hydroxylated (110) face of rutile SnO2 with 4.7 terminal OH and 4.7 bridging OH per nm², reaction O-SnMe3* + H2O → O-SnMe2(OH)* + CH4 (co-reactant's ligand exchange; following O-H* + SnMe4 → O-SnMe3* + CH4; the grafted Sn is bonded to one O of the surface), surface supercell of 1.29 nm² / ωB97M-V//r2SCAN+rVV10 (remark: r2SCAN+rVV10 missed its lab check on barriers; other bonds change too; sensitive to the slab's thickness) / transition-state energy relative to the adsorbed state: 1.75 eV / ΔE_TS with reactants at infinite separation as reference: 1.08 eV / reverse barrier height with respect to the products in their adsorbed state: 2.17 eV
Ni segregant at the O-terminated Ir(111)/SiO2(0001) coincidence interface (SiO2 as α-quartz), lowest-energy interstitial position, area per solute 0.83 nm², commensurate at 13:4 surface cells, twist angle of 13.9°, in-plane strains of -0.4% and -0.4% in SiO2 / r2SCAN meta-GGA (remark: not checked against measurements; an idealized interface, with no sites tried inside the SiO2; the partner has distorted; may depend strongly on the coverage) / dopant or impurity segregation energy, bulk Ir substitutional site as zero (negative if trapped): -1.31 eV
Nb_6 on single-layer WS2, lowest-energy structure found, unreacted with the surface / r2SCAN+rVV10 (remark: this method missed its lab check; the intact adatom is only metastable) / cluster binding energy per atom vs. separated adatoms on the surface (positive = bound): 2.40 eV / energy to remove one atom from the cluster as an isolated adatom: 3.52 eV
clean W(110) surface, I atom (in I3Ti; bonded to Ti, and to W of the surface) of reacted TiI4 (split into I3Ti (on W) and I (on W)), adsorbate coverage of 0.88 per nm² / RPBE ΔSCF on r2SCAN+rVV10 geometries (remark: its lab check passed, but had no case like this; other products may be lower) / I 3d5/2 core-level binding energy (CLBE, Fermi-level reference, aligned to one measured peak): 619.84 eV
(010) surface of fluorinated β-Ga2O3, 11.6 F atoms/nm², reaction Ga(NH2)2* + F* → Ga vacancy + GaF(NH2)2(g) at a top Ga atom (originally bonded to 3 F and 2 O), cell area 1.37 nm² / rev-vdW-DF2//r2SCAN+rVV10 (remark: not checked against measurements; the surface is metastable, as it has a lower form) / ΔE_des of the etch product: 5.33 eV
decomposition of Si3H8* to SiH3SiHSiH3* + H* on Ni/Si-terminated NiSi(111) preloaded with 1.9 (Cp)/nm², A = 1.54 nm² / r2SCAN+rVV10//rev-vdW-DF2 (remark: not checked against measurements) / reaction energy with each species adsorbed separately: -1.57 eV
the third intermediate in the aqueous cleavage of the Si-N bond of Si(SiH3)2(NH2)-NHSiH3 (a cluster model of silicon-rich nitride) by water (helped by H3PO4), 3 further explicit waters, etchant at 1 mol/L, associative path; at this point: adduct / ωB97M-V/SMD//B3LYP-D4 / Si-N Wiberg bond order (bond to the leaving group): 0.43 / IAO partial charge of the central Si: 1.03 e / IAO atomic charge on the departing N atom: -0.92 e
CH3C(CH3)NCHCH2 adsorbed on Al-terminated Ni2Al3(10-11) / optB88-vdW//rev-vdW-DF2 (remark: the same calculation in rev-vdW-DF2 missed its lab check on binding energies) / harmonic Gibbs free energy of adsorption at 10 Pa and 200 °C: -1.38 eV / harmonic Gibbs free energy of adsorption at 10 Pa and 300 °C: -1.06 eV / harmonic Gibbs free energy of adsorption at 10 Pa and 400 °C: -0.73 eV
Si2Cl6* → 2 SiCl3* on F-precovered, Si-terminated NbSi2(10-12) (13.7 F nm⁻²), A = 1.53 nm² / harmonic transition-state theory on r2SCAN+rVV10//rev-vdW-DF2 (remark: the same calculation in rev-vdW-DF2 missed its lab check on clean surfaces' barriers; the barrier may be too high, as the path starts above the reactants' lowest state; the surface itself rearranges; the layer rearranges into a higher form than its reference, and a lower one may exist; may include a further rebuilding of the surface; no saddle, and the path may rise further; may be too fast, as any rise to the separated fragments isn't counted) / log10 of the reactive uptake coefficient at 300 °C, excluding site blocking by the layer: -29.2
HfO2(001) (monoclinic, clean surface), C atom (bonded to H, O and 2 C) of intact adsorbed iPrOH, adsorbate coverage of 0.95 per nm² / HSE06 ΔSCF on r2SCAN+rVV10 geometries (remark: not checked against measurements; the surface is metastable, as it has a lower form; at best metastable, as a reacted form is lower; a bond of the surface opens) / C 1s binding energy shift with respect to C bonded to H, O and 2 C in the free isopropanol molecule: 0.47 eV
monoclinic ZrO2 in P21/c, Ca on Zr's site next to interstitial F, charge -3, atom: Ca with 7 O at 2.25 to 2.48 Å and 1 F at 2.47 Å, part of the defect / r2SCAN meta-GGA / QTAIM atomic charge of Ca in the ground state: 1.58 e
NbC in Fm-3m, V_Nb–O complex, O with 5 Nb in its coordination shell, host C pushed out of the lattice sites / r2SCAN+rVV10 on rescaled r2SCAN geometries (remark: not checked against measurements) / E_b of interstitial O to the vacancy (no ZPE, E_b > 0 for attraction): 3.81 eV / energy released when the vacancy captures an interstitial O atom (positive if exothermic, with r²SCAN zero-point correction): 3.81 eV
Al4Sb3As in P-43m, Bi dopant on an As site, alloy with an ordered atomic arrangement / DD-RSH-CAM / only stable charge state: 0.00 e
alpha-Al2O3 in R-3c, Pt on Al's site, charge -1, spin 1, about C3 symmetry, nucleus: Al with 6 O at 1.89 to 1.95 Å, 2.71 Å from the atom with the most spin / r2SCAN on HSE06 geometries / quadrupole coupling constant C_Q(²⁷Al): 2.14 MHz / integrated spin magnetization in the atom's Voronoi volume: -0.004 electrons
the gas-phase ion-pair formation e⁻ + Sc(OH)(OiPr)2 → Sc(OiPr)2⁺ + OH⁻ + e⁻ / PBE0-D3(BJ)//ωB97X-D3(BJ) (remark: not checked against measurements) / minimum energy thermochemically required for the reaction at 0 K: 9.16 eV
GaN in P6_3mc, Ni interstitial at the perfect 1/3⟨11-20⟩(0001) screw dislocation, Burgers vector 1/3⟨11-20⟩, line along ⟨11-20⟩, core structure: shuffle set, in the middle of a six-membered ring, one defect per 12.7 Å of line / r2SCAN meta-GGA / Ni nearest-neighbour distance at the dislocation core (q = +1): 1.86 Å / net atomic charge of Ni at the dislocation core from Löwdin population analysis, charge state +1: 0.90 e / Hirshfeld magnetic moment of Ni at the dislocation core in charge state +1: 0.64 μB / separation between the most favourable binding site and the centre of the dislocation core in charge state +1: 0.5 Å / excess Voronoi volume of its most stable site in the clean dislocation core, for charge state +1: 1.4 %
the aqueous cleavage of the Y-O bond of Y(OH)F(H2O)-OY(OH)2(H2O) (a cluster model of Y2O3) by OH⁻, 3 further explicit waters, etchant at 1 mol/L, hydrolysis / ωB97M-V/SMD//B3LYP-D4 (remark: this method missed its lab check; includes the metal's uptake of water; the metal may hold too few waters; forms with a further bridge, which can be much lower, were left out) / Gibbs energy of the activated complex for yttrium–oxygen bond rupture minus that of the isolated reactants at 25 °C: -54.3 kJ mol⁻¹ / ΔG of the product complex vs. separated reactants (25 °C): -61.7 kJ mol⁻¹
GaInZnO4 in R3m, Sr dopant on a Ga site / r2SCAN meta-GGA / Bader charge on Sr for defect charge state q = +1: 1.58 e
amorphous indium-zinc oxide (2:1 In:Zn), O atom (bonded to 2 In and 2 Zn; 3.80 Å from the defect) at an O vacancy holding two H (charge +2; as one H on metal and a hydroxyl; the missing O was bonded to 4 In; nearest metals In at 1.9 Å, In at 2.0 Å, In at 2.4 Å, In at 2.6 Å and In at 3.3 Å) / LAK on r2SCAN geometries (remark: such values missed their lab check; a learned potential made the glass; includes a lasting rearrangement of the glass) / oxygen-17 quadrupolar coupling C_Q: -2.54 MHz
1,5-cyclooctadiene ligand loss from CuO(cod)* on Cu(111), leaving CuO* and cod* on the surface, cod: 1,5-cyclooctadiene / optB88-vdW//rev-vdW-DF2 (remark: the same calculation in rev-vdW-DF2 missed its lab check; the saddle has no imaginary mode on a rigid slab) / reaction barrier measured from the adsorbed reactant: 1.05 eV
Mg substituting for Ru at the Σ3 (111)[1-10] symmetric tilt grain boundary in CsCl-type RuAl, 1.62 solute atoms per nm² / r2SCAN meta-GGA (remark: not checked against measurements) / most-stable-site segregation energy, bulk RuAl same-site reference, negative when bound: -0.09 eV
amorphous indium-gallium oxide (2:1 In:Ga), In atom (bonded to 6 O at 2.15 to 2.52 Å), defect-free quenched configuration #3 / r2SCAN meta-GGA (remark: such values missed their lab check, which had only other elements; a learned potential made the glass; the sign means little, as η is near 1) / ¹¹⁵In quadrupole coupling C_Q (eQV_zz/h): 136 MHz / EFG tensor asymmetry: 0.97
wet-chemical oxidation by aqueous ClO⁻ of the Si-Si bond of SiF2-Si on a Si(100)-like edge of a 10-atom Si cage cluster passivated with H, 3 additional explicit water molecules, 1 M etchant, stepwise oxidation, alternative to the lowest pathway found / ωB97M-V/C-PCM//B3LYP-D4 (remark: this method missed its lab check; rough, as a constrained structure stands in for a saddle; only the oxidant's O transfer was searched, and its Cl transfer may be much faster) / Gibbs free energy of activation ΔG‡ at 25 °C for the greatest climb from the reactants or any previously reached minimum: 41.2 kJ mol⁻¹
one F atom on free-standing monolayer h-BN with a single B vacancy whose 3 rim atoms are replaced by O, at the transition state for passing through / rev-vdW-DF2 on r2SCAN+rVV10 geometries (remark: bonds of the sheet break open) / net spin magnetic moment μ_s: 1 μB
F-modified Al(111) (29.0 F nm⁻² added to the bare surface), recoil ejection of Al from the surface, kick along the outward normal to the Al atom, which has 6 Al-F and 3 Al-Al bonds to the surface and lies 0.98 Å below the highest atom, 0.83 nm² cell at 0 K / r2SCAN+rVV10 on r2SCAN geometries (remark: the same calculation in r2SCAN missed its lab check on differences between elements' cohesive energies) / energy required to fully detach neutral Al without re-optimisation of any atomic positions: 17.80 eV
zincblende BN, H at an interstitial site neighboring a Be dopant on a B site, charge -1, spin 1/2, about C3v symmetry, nucleus: N with 4 B at 1.55 to 1.59 Å, 1.89 Å from the atom with the most spin, mean of 3 alike / HSE06 hybrid DFT (remark: this charge is never the stable one) / principal component of A(¹⁴N) with the smallest absolute value: 17.5 MHz / ¹⁴N A-tensor eigenvalue of intermediate magnitude: 17.6 MHz / A(¹⁴N) principal value (largest in magnitude): 24.2 MHz / core spin-polarisation contribution to the ¹⁴N Fermi contact term: -1.54 MHz
single O vacancy in the near-interface region of an amorphous SiO2/(-201)-oriented β-Ga2O3 structure, 5.7 Å deep in the a-SiO2 layer measured from interface 1, bonded to 2 Si / r2SCAN meta-GGA (remark: one site in one model; shallow levels aren't counted) / stable charge state at E_F = VBM of β-Ga2O3: 2 e / lowest-formation-energy charge state, E_F at CBM of β-Ga2O3: 0.00 e
Ge–Si bond cleavage in GeH3-SiH3 (a cluster model of SiGe) by HF together with H3O⁺ in aqueous solution, adduct-free direct pathway, 1 M etchant as a preformed complex, 3 added explicit waters / PBE0-D3(BJ)/SMD//B3LYP-D4 (remark: this method missed its lab check; the change with temperature is unreliable; ωB97M-V's barriers for Ge and SiGe are far above those from measured etch rates) / common logarithm of the transition-state theory (TST) rate per bond per second with 1 molar pre-associated etchant at 80 °C: -16.0
a-In–Ga–Zn–O with cation ratio In:Ga:Zn = 3:1:1, In atom (bonded to 6 O; 2.60 Å from the defect) at interstitial H (charge -1; as a hydroxyl; nearest metals Ga at 2.4 Å, Zn at 2.5 Å, In at 2.6 Å, In at 2.8 Å and In at 2.9 Å) / HSE06 on r2SCAN geometries (remark: such values missed their lab check, which had only other elements; a learned potential made the glass; it may ionize in a larger cell; metals trap two of the electrons, and in HSE06 such forms are almost never as stable as charge +1; includes a lasting rearrangement of the glass) / ¹¹⁵In quadrupole coupling C_Q (eQV_zz/h): -263 MHz
gas-phase dissociative ionization e⁻ + Y(NH2)(NMe2)2 → Y(NMe2)2⁺ + NH2 + 2 e⁻ / ωB97M-V//ωB97X-D3(BJ) (remark: not checked against measurements) / minimum energy thermochemically required for the reaction at 0 K: 9.34 eV
wurtzite AlN with Be on 16.7% of the cation sites and Si on 16.7% of the cation sites, stress-free, one quasi-random Al32Be8Si8N48 cell, uniform polarization reversal through the layered hexagonal structure / r2SCAN+rVV10 (remark: not checked against measurements) / ferroelectric switching energy barrier: 307.4 meV per formula unit / energy difference between the reversed and initial states at fixed dopant positions: 0.5 meV per formula unit / c-axis spontaneous polarization, half the polarization change on switching: 142.2 μC cm⁻²
the reaction Ir(CH2CHCH2)(CO)3* + O* → Ir(CO)3* + CH2CH(CH2)O* on Ir(100) / rev-vdW-DF2 (remark: this method puts whole depositions too far uphill) / reaction energy with each species adsorbed separately: -0.26 eV